{"formula": "additional H atom in a-W64B20N16", "case": "mean value for the set of cells", "xc": "r²SCAN", "remark": "not checked against measurements; a learned potential made the glass", "zero-point energy correction to E_sol at the most stable site, H2(g) reference [eV]": 0.08, "ZPE correction to the permeation activation energy, relative to gaseous H2 [eV]": 0.05, "zero-point correction to the activation energy of diffusion [eV]": -0.03}